Calculated properties

compound; space group; system; method; result
Cu7Si2; P-3m1, trigonal; at a pressure of 12 GPa; DFT-LDA; DOS near EF (about ±0.2 eV) 0.226 states/eV per atom
tetragonal LaVO4; I41/amd; +0.75% biaxial strain in the (001) plane; MS0; calculated Eg (direct) 3.617 eV
Nb3Cr5; Cmmm, orthorhombic; -; PET-OMat-S (machine-learned potential); bulk modulus K 199 GPa
ordered Cd0.75Hg0.25S; Amm2, orthorhombic; biaxially strained by +1.5% in the (010) plane; HSE06 hybrid DFT; "distance from Hg to its farthest first-shell neighbor 2.634 Å; εzz (z normal to the (010) plane) -1.797 %"
Sb4GaN4As; I-4m2, tetragonal; -; DFT (PBEsol); "optical reflectivity at a wavelength of 589 nm 56.43 %; optical constant n at 589 nm 2.435; k at 589 nm 3.249; optical constant n at 193 nm 1.720; k at 193 nm 2.009"
In3AlP3As; Pmm2, orthorhombic; -; RS-DDH; calculated VBM–CBM gap 1.36 eV
Mg2Ga2O2Se3; P-3m1; -; SevenNet-l3i5+D3(BJ) (machine-learned potential); lowest zone-centre optic mode frequency (negative when imaginary) 29.97 1/cm
Ba3Bi4O9; R32, rhombohedral; -; DFT (PBEsol); "theoretical density 7.577 g cm⁻³; average nearest-neighbor distance ⟨dNN⟩ 2.270 Å; lattice constant a 6.293 Å; lattice constant c 26.68 Å; mean first-shell distance at the Bi site 2.421 Å"